Calculated properties

DFT-r2SCAN gives a substitutional chlorine impurity at the oxygen site in bixbyite In$_2$O$_3$ (Ia-3) (net charge +1 e) a distance of the chlorine atom from its nominal lattice position of 0.32 angstrom.